Calculated properties

compound	symmetry	system	method	result
AlO₄Pt	I4₁md, tetragonal	(100) facet	r2SCAN meta-GGA	E_vac − EF 7.11 eV
CaLaMnNbO₆	Pc, monoclinic	(010) facet	r²SCAN+U	E_vac − E_VBM 5.03 eV
AsBeGeP	Cc, monoclinic	-	r2SCAN meta-GGA	lattice contribution to the thermal conductivity at 300 K, maximized over direction (Boltzmann equation, r2SCAN functional) 50.62 W/mK
LiPt	P-6m2, hexagonal	-	r²SCAN+rVV10	G-modulus 58 GPa; Young's modulus 151 GPa